Computed values

formula	space group	functional	result
1T-HfTe2	P-3m1	r²SCAN+D4, from the Fermi surface	mean plasma frequency 0.91 eV
K2Mn3Br8	R-3m	r²SCAN+U+rVV10, Reuss's bound at 300 K	Reuss bulk modulus at 300 K by r2SCAN+U 19.4 GPa
HfFe6Ga6	Immm	r²SCAN+DMFT at 600 K with a fixed double counting, paramagnetic, from the conductivity under 0.5 eV	plasma energy of the conductivity under 0.5 eV by DMFT 3.86 eV
AgIn5Te8	P-42m	HSE06	lattice thermal conductivity in its best direction at 300 K by the Boltzmann equation in HSE06 2.47 W/(m K)